compound; space group; system; method; magnetic moment per atom [μB/atom]
MnGeSe4; P2/m, monoclinic; two-dimensional crystal, 1 layer thick; r2SCAN; 0.46